DFT results

formula  symmetry  method  result
Ba2Ca3Ag2  C2/m  DFT (r2SCAN)  shortest Ca–Ag bond length 3.14 Å; shortest Ba–Ag bond length 3.50 Å
FrMn5Te8  C2/m  r2SCAN+rVV10  shortest Mn–Te bond length 2.73 Å; shortest Fr–Te bond length 3.90 Å
Y2CuGa  P2_1/m  DFT (r2SCAN)  shortest Cu–Ga bond length 2.66 Å; shortest Y–Cu bond length 2.94 Å
ZrAgZn14  Amm2  DFT (r2SCAN)  nearest-neighbour spacing d(Zn–Zn) 2.57 Å; shortest Ag–Zn bond length 2.69 Å; shortest Zr–Zn bond length 2.76 Å
KRaBiO4  I4mm  DFT (r2SCAN)  shortest Bi–O bond length 2.02 Å; shortest Ra–O bond length 2.64 Å; shortest K–O bond length 2.80 Å
SrGa2SiO6  C2/c  DFT (r2SCAN)  shortest Si–O bond length 1.61 Å; shortest Ga–O bond length 1.83 Å; shortest Sr–O bond length 2.46 Å
Ti4Ni2Pt3  C2/m  DFT (r2SCAN)  shortest Ti–Ni bond length 2.60 Å; shortest Ti–Pt bond length 2.61 Å
U3Pd3Sb4  I-43d  DFT (r2SCAN)  shortest Pd–Sb bond length 2.74 Å; shortest U–Pd bond length 3.00 Å
CsPb2HgBr8  P-1  r2SCAN+rVV10  shortest Hg–Br bond length 2.56 Å; shortest Pb–Br bond length 2.84 Å; nearest-neighbour spacing d(Br–Br) 2.93 Å; shortest Cs–Br bond length 3.49 Å
RbTlThCl6  P-31c  r2SCAN+rVV10  shortest Th–Cl bond length 2.69 Å; shortest Tl–Cl bond length 3.19 Å; shortest Rb–Cl bond length 3.28 Å
La3RhGe  Pnma  DFT (r2SCAN)  shortest La–Rh bond length 2.85 Å; shortest La–Ge bond length 3.15 Å
BaReO4F  C2/m  DFT (r2SCAN)  shortest Re–O bond length 1.72 Å; shortest Re–F bond length 2.50 Å; shortest Ba–F bond length 2.51 Å
La2Mg5Ag5  Pmmm  DFT (r2SCAN)  shortest Mg–Ag bond length 2.78 Å; shortest La–Ag bond length 3.29 Å
Rb2In3  I4/mmm  DFT (r2SCAN)  nearest-neighbour spacing d(In–In) 2.83 Å; nearest-neighbour spacing d(Rb–Rb) 3.49 Å; shortest Rb–In bond length 3.83 Å
CrSn(BO3)2  P-1  r2SCAN+U  shortest B–O bond length 1.36 Å; shortest Sn–O bond length 2.02 Å; shortest Cr–O bond length 2.08 Å
KAgZrS3  P21/m  DFT (r2SCAN)  shortest Ag–S bond length 2.47 Å; shortest Zr–S bond length 2.53 Å; shortest K–S bond length 3.20 Å